Calculated properties

When substitutional S on the Ti site at the coherent C54 TiSi₂(001)/O-terminated α-quartz SiO₂(0001) interface (one solute atom per 0.59 nm², matched at 1:1 surface cells, rotated by 0.1°, SiO2 strained by -2.9% and -3.4%, with a the shortest axis and c the longest) is calculated with DFT-r2SCAN (remark: not checked against measurements; an idealized interface, with no sites tried inside the SiO2; a lower, rearranged form isn't counted; the solute relaxes over 1 Å off that site), the impurity segregation energy at the most favourable site with respect to a substitutional lattice site in bulk TiSi₂ (negative = exothermic) is -2.75 eV.